DFT results

When the reaction Ti(N(CH3)2)2(NH2)* → Ti(HN(CH3)2)(N(CH3)2)(NH)* on N/Ti-terminated TiN(100) is calculated with rev-vdW-DF2 (remark: this method puts whole depositions too far uphill), the reaction energy for separately adsorbed reactants and products is 0.75 eV.

When the reaction [CHO2]* + MoCl5 → Cl* + [CHO2]MoCl4 at a full inhibitor layer of HCOOH (bound by HCOOH + NH2* → CHO2* + NH3; 4.3 per nm²), less one molecule per cell, on amorphous Si3N4 with 4.3 NH2 and 4.3 NH per nm² (1.16 nm² cell) is calculated with r2SCAN+rVV10 (remark: not checked against measurements; its edge-sharing tetrahedra may be unusually reactive; one patch of a glass that a learned potential made; the slab has a lower form), the E(adsorbed products) − E(separated reactants) is -0.16 eV.